Compound & Symmetry & System & experiment & Functional & Remark & Result \\
\hline
monoclinic TlKS$_5$ & #8 & on the lattice of RbTlS5 & - & PBEsol & - & min. optical phonon freq. at Γ (imag. as negative) 40.50 1/cm; ε$_∞$ (isotropic average) 5.772; n$_∞$ (orientational average) 2.403 \\
tetragonal In$_2$ScYN$_4$ & #99 & +2% biaxial strain in the (001) plane & - & HSE06 & - & min. optical phonon freq. at Γ (imag. as negative) 48.18 1/cm \\
PdMgSn & F-43m & - & - & HSE06 & - & min. optical phonon freq. at Γ (imag. as negative) 151.4 1/cm \\
Ta3NbAs4S4 & Pm & - & - & MACE-MPA-0 (machine-learned potential) & - & min. optical phonon freq. at Γ (imag. as negative) 56.64 1/cm \\
orthorhombic In$_2$B$_4$N$_3$P$_3$ & #21 & - & - & PET-OMAD-S (machine-learned potential) & - & min. optical phonon freq. at Γ (imag. as negative) -72.14 1/cm \\
tetragonal PbSnZnBeP$_4$ & #82 & - & - & PET-OMat-S (machine-learned potential) & - & min. optical phonon freq. at Γ (imag. as negative) 77.51 1/cm \\
monoclinic Gd$_2$Si$_2$O$_7$ & #12 & +0.75% biaxial strain in the (100) plane & - & r2SCAN & - & min. optical phonon freq. at Γ (imag. as negative) 76.51 1/cm \\
orthorhombic PdPtTa$_2$ & #65 & +1% biaxial strain in the (001) plane & - & optB88-vdW & - & min. optical phonon freq. at Γ (imag. as negative) 59.55 1/cm \\
monoclinic NbHfAgO$_5$ & #15 & on the lattice of AgHfVO5 & - & r2SCAN & doubtful: it relaxed to a cell whose proportions differ from the given one's by over 8% & min. optical phonon freq. at Γ (imag. as negative) -98.14 1/cm; ε$_∞$ (isotropic average) 4.221; n$_∞$ (orientational average) 2.054 \\
tetragonal Fe$_2$TaZr & #123 & on the lattice of ZrTaRu2 & - & HSE06 & doubtful & min. optical phonon freq. at Γ (imag. as negative) -130.2 1/cm \\
tetragonal ErSi$_2$ & - & - & - & PET-OMat-S (machine-learned potential) & doubtful: it relaxed to a cell whose proportions differ from the given one's by over 8% & min. optical phonon freq. at Γ (imag. as negative) 73.96 1/cm \\
trigonal Te & #152 & +1.5% shear strain between [0001] and [1-100] & - & optB88-vdW & - & min. optical phonon freq. at Γ (imag. as negative) 81.52 1/cm \\
orthorhombic Zr$_2$NbC & #63 & +2% biaxial strain in the (010) plane & - & PET-OMat-S (machine-learned potential) & - & min. optical phonon freq. at Γ (imag. as negative) -38.68 1/cm \\
zinc-blende AlAs & F-43m & +2% biaxial strain in the (111) plane, other dimensions held & unstrained AlAs (sphalerite, F-43m): refractive index = 3.2 (at 540 nm); unstrained AlAs (zincblende, F-43m): electronic permittivity = 8.16 & PBEsol & - & min. optical phonon freq. at Γ (imag. as negative) 335.4 1/cm; ε$_∞$ (isotropic average) 9.844; n$_∞$ (orientational average) 3.138; refractive index difference n$_e$ − n$_o$ -0.029 \\
cubic CdNaCs$_2$F$_6$ & #225 & - & - & r2SCAN & - & min. optical phonon freq. at Γ (imag. as negative) 72.92 1/cm \\
Sc4TiVNi6 & C2/m & at 5 GPa & - & r2SCAN & - & min. optical phonon freq. at Γ (imag. as negative) 43.50 1/cm \\
orthorhombic AgAuCa & #44 & - & - & HSE03 & - & min. optical phonon freq. at Γ (imag. as negative) 48.89 1/cm \\
orthorhombic PdV$_2$Si$_2$ & #71 & - & - & r2SCAN & - & min. optical phonon freq. at Γ (imag. as negative) 113.6 1/cm \\
trigonal PtZrS$_2$Te$_2$ & #156 & - & - & r2SCAN+rVV10 & - & min. optical phonon freq. at Γ (imag. as negative) 21.37 1/cm \\
FeCu2Sn4 & I4/mmm & - & - & r2SCAN & - & min. optical phonon freq. at Γ (imag. as negative) -67.13 1/cm \\
monoclinic Cu$_2$Pt$_2$AsPS$_4$ & #8 & at 4 GPa & - & PBEsol & - & min. optical phonon freq. at Γ (imag. as negative) 84.00 1/cm \\
hexagonal W$_3$Nb$_3$Ge$_2$Si & #189 & - & - & HSE06 & - & min. optical phonon freq. at Γ (imag. as negative) 109.5 1/cm \\
orthorhombic Al$_3$NPAs & #44 & - & - & PBEsol & - & min. optical phonon freq. at Γ (imag. as negative) 96.03 1/cm; Tr(κ$_L$)/3 at 300 K 19.78 W/(m K); directionally averaged lattice thermal conductivity at 300 K without isotope scattering 19.78 W/(m K) \\
rhombohedral Al$_5$N$_2$P$_2$Sb & #160 & +0.75% uniaxial strain along [11-20] & - & PET-OMat-S (machine-learned potential) & - & min. optical phonon freq. at Γ (imag. as negative) 54.23 1/cm \\